DFT results

Crystal & Case & Functional & Remark & Result \\
\hline
amorphous In-Zn mixed oxide with a molar In-to-Zn ratio of 1:5 & O atom (bonded to 1 In and 3 Zn; 2.87 Å from the defect) at an O vacancy (charge 0; the missing O was bonded to 1 In and 3 Zn; nearest metals Zn at 1.6 Å, Zn at 1.7 Å, In at 2.2 Å, Zn at 2.6 Å and Zn at 3.1 Å) & HSE06 on r2SCAN geometries & such values missed their lab check; a learned potential made the glass; the sign means little, as η is near 1 & quadrupole coupling C_Q of ¹⁷O 2.90 MHz \\
TiN(111) with a full monolayer of O at the next-layer N lattice sites and 1/3 ML H bonded to O & reaction Mo(MeCp)(CO)2(NO) → Mo(MeCp)(CO)(NO)* + CO (Mo(MeCp)(CO)2(NO) = dicarbonyl(methylcyclopentadienyl)(nitrosyl)molybdenum), surface cell area 0.93 nm², p = 10 Pa & transition-state theory on optB88-vdW//r2SCAN+rVV10 & r2SCAN+rVV10 missed its lab check on sticking probabilities; with estimated vibrations & log10 of the rate constant of the reaction from the adsorbed state in s⁻¹ (250 °C) -4.0 \\
P in hcp Ru at the symmetric tilt grain boundary with boundary plane (11$\bar{2}$3) and rotation axis [1$\bar{1}$00] & 0.83 nm² per solute atom & PBEsol & the same calculation in r2SCAN missed its lab check & segregation energy from a substitutional site in bulk Ru (negative if bound) (most stable site) -1.69 eV \\
intact Si–Si bond close to the Si$_{4}$O$_{5}$N$_{2}$/Si(001) interface & 0.1 Å into the amorphous Si4O5N2 from interface 2, total charge 0, reaction: among the atoms of Si-Si + H2O, a step that breaks Si-Si and O-H and forms Si-H, Si-O and Si-H & HISS & one path at one site in one model; not checked against measurements & energy of the initial state relative to the neutral site alone and H2O in the gas 0.28 eV; energy of the final state relative to the neutral site alone and H2O in the gas 1.93 eV \\
Nd-doped, O-deficient tetragonal HfO$_{2}$ (P42/nmc) with Nd on 18.8% of cation sites and compensating vacancies on 4.69% of O sites & relaxed lattice parameters and positions (zero stress), one Hf$_{26}$Nd$_{6}$O$_{61}$ SQS, no configurational averaging & r2SCAN+rVV10 & this method missed its lab check; the polar phase is strongly distorted; the tetragonal cell is distorted, and is tetragonal only on average; nearer to cubic than to tetragonal & energy relative to the polar Pca21 phase -80.5 meV per formula unit \\
HBr-adsorbed bixbyite In$_{2}$O$_{3}$(111) (10.1 HBr/nm², initially bare) & 1.78 nm² surface cell & r2SCAN+rVV10 & a rebuilt layer, which a real surface needn't reach; from a provisional projection & mean Br-In ICOHP (added Br bonded to 1 In) -4.78 eV; mean Br-In bond order ICOBI (added Br bonded to 1 In) 0.75 \\
3C-carborundum & Zn on the Si site (Zn$_{Si}$), N$_{defect}$ = 1e20 cm^-3, charge state -2, free-carrier scattering omitted & HSE06 (partly with r2SCAN force constants) + T-matrix and Boltzmann transport & the same calculation in r2SCAN missed its lab check on dopants that give free carriers & mean phonon-defect scattering rate from the mass change alone (2 THz) 0.13 ns⁻¹; mean phonon-defect scattering rate from the mass change alone (3 THz) 0.81 ns⁻¹; mean phonon-defect scattering rate from the mass change alone (4 THz) 3.6 ns⁻¹; mean phonon-defect scattering rate from the mass change alone (6 THz) 56 ns⁻¹; mean phonon-defect scattering rate from the mass change alone (8 THz) 120 ns⁻¹; mean phonon-defect scattering rate from the mass change alone (12 THz) 47 ns⁻¹ \\
the gas-phase protolysis Rh(CH2CHCH2)(CO)2 + CH3OH → Rh(CH3O)(CO)2 + CH3CHCH2 & - & PW6B95-D3(BJ)//ωB97X-D3(BJ) & the same calculation in ωB97M-V missed its lab check on activation energies; the saddle lies below the separated products & activation enthalpy at 298 K (from separated reactants, singlet path) 61.7 kJ/mol \\